Calculated properties

## rhombohedral CsOs3W2O14 (#166)
r2SCAN+U results
remark: the magnetic order is undecided
net spin moment: 0.00 μ_B/atom

## triclinic Au2RuO6 (#2)
DFT (r2SCAN) results
net spin moment: 0.00 μ_B/atom

## Ba2SrAl2N4 (P21/c)
DFT (r2SCAN) results
net spin moment: 0.00 μ_B/atom

## Mn(O2)(OH)2·2H2O (P21/c)
r2SCAN+U+rVV10 results
net spin moment: 0.00 μ_B/atom

## trigonal MnBe2Sb (#156)
r2SCAN+rVV10 results
net spin moment: 0.00 μ_B/atom

## trigonal PoTeSe (#164)
rev-vdW-DF2 results
net spin moment: 0.00 μ_B/atom

## monoclinic Al3Si (#13)
DFT (r2SCAN) results
net spin moment: 0.00 μ_B/atom

## Cd2Zn3O5 (P4/mmm)
DFT (r2SCAN) results
net spin moment: 0.00 μ_B/atom

## monoclinic CuGa2VN4 (#6)
DFT (r2SCAN) results
remark: the magnetic order is undecided
net spin moment: 0.01 μ_B/atom

## orthorhombic Ni3(PO4)2 (#64)
r2SCAN+U results
remark: the magnetic order is undecided
net spin moment: 0.15 μ_B/atom

## cubic La2ZnIn (#225)
DFT (r2SCAN) results
remark: the magnetic order is undecided
net spin moment: 0.17 μ_B/atom

## monoclinic Sr3ZrSe5 (#12)
DFT (r2SCAN) results
net spin moment: 0.00 μ_B/atom

## V4CoGa3 (P-4m2)
DFT (r2SCAN) results
remark: the magnetic order is undecided
net spin moment: 0.14 μ_B/atom

## cubic PbMg2O4 (#227)
DFT (r2SCAN) results
net spin moment: 0.00 μ_B/atom

## monoclinic Hf3TiN (#12)
DFT (r2SCAN) results
net spin moment: 0.00 μ_B/atom

## ZnInSbTe (R-3m)
r2SCAN+rVV10 results
net spin moment: 0.00 μ_B/atom

## cubic Mg3OsO6 (#206)
DFT (r2SCAN) results
net spin moment: 0.20 μ_B/atom

## rhombohedral SrCrSnAs2 (#166)
DFT (r2SCAN) results
remark: the magnetic order is undecided
net spin moment: 0.80 μ_B/atom

## rhombohedral MgBe8P6 (#166)
DFT (r2SCAN) results
net spin moment: 0.00 μ_B/atom

## trigonal Hf5Nb3 (#156)
DFT (r2SCAN) results
net spin moment: 0.00 μ_B/atom

## cubic diamond (C)
DFT (r2SCAN) results
net spin moment: 0.00 μ_B/atom

## tetragonal Fe5BeB2 (#140)
DFT (r2SCAN) results
net spin moment: 1.41 μ_B/atom

## monoclinic YNiCoO4 (#11)
r2SCAN+U results
net spin moment: 0.00 μ_B/atom

## monoclinic RhRu2O6 (#14)
DFT (r2SCAN) results
net spin moment: 0.00 μ_B/atom